Simulation summary

With HSE06+SOC, we obtain for hole transport in ordered MgGeAs1.5P0.5 (space group C2) a Seebeck coefficient (1e+18 cm⁻³ doping, 900 K) of 648 μV/K, a Seebeck coefficient (1e+19 cm⁻³ doping, 900 K) of 452 μV/K, a Seebeck coefficient (1e+20 cm⁻³ doping, 900 K) of 270 μV/K and a Seebeck coefficient (1e+21 cm⁻³ doping, 900 K) of 125 μV/K. With HSE06+SOC, we obtain for hole transport in K2NaGaAs2 (space group Ibam) a peak τ-scaled power factor σS²/τ at 300 K of 6.4 ×10¹⁰ W/(m K² s), a peak τ-scaled power factor σS²/τ at 600 K of 16 ×10¹⁰ W/(m K² s) and a peak τ-scaled power factor σS²/τ at 900 K of 23 ×10¹⁰ W/(m K² s). Calculations on Cs2CuBr4 (space group Pnma) with r2SCAN+rVV10 yield a √⟨u_a²⟩ of Br at 298 K of 0.190 Å, an RMS atomic displacement (Br, b axis, 298 K) of 0.222 Å and a Br c-axis RMS displacement at 298 K of 0.222 Å. With r2SCAN, we obtain for delafossite CuInO2 a total (electronic + ionic) dielectric constant of 8.2. Calculations on holes in Ir6Sn5B2 (space group P-62m) with r2SCAN+SOC (remark: The undoped crystal's own electrons and holes change the coefficient by 10 μV/K or more up to 10²¹ per cm³ at 300 K, up to 10²¹ at 600 K and up to 10²¹ at 900 K, and the second set's often at heavier doping and lower temperature too. Those values, of which some even have their sign reversed, hang on the overlap, and on giving electrons and holes the same relaxation time. r2SCAN can close a real gap. HSE06 gives these bands no gap) yield a peak τ-scaled power factor σS²/τ at 300 K of 0.74 ×10¹⁰ W/(m K² s), a peak τ-scaled power factor σS²/τ at 600 K of 1.7 ×10¹⁰ W/(m K² s) and a peak τ-scaled power factor σS²/τ at 900 K of 2.5 ×10¹⁰ W/(m K² s). Calculations on CrZrTaO6 (space group P42nm) with r2SCAN+U yield a pressure dependence ∂νi/∂P of the highest-frequency vibration of 4.6 cm-1/GPa, a γi of the highest-frequency mode of 1.23, a lowest mode Grüneisen parameter γi, excluding modes below 50 cm-1 of -6.4 and an elastic bulk modulus of 222 GPa. Calculations on Ca2Hf7O16 (space group R-3) (at 300 kelvin) with r2SCAN yield a 50% quantile of the κL-weighted phonon frequency distribution of 57 cm⁻¹ and a 90% quantile of the κL-weighted phonon frequency distribution of 137 cm⁻¹. With r2SCAN, we obtain for Al4B6O15 (space group R3) (at 300 kelvin) an a-axis lattice thermal conductivity of 11 W/mK, a phonon thermal conductivity along b of 11 W/mK and a c-axis lattice thermal conductivity of 24 W/mK.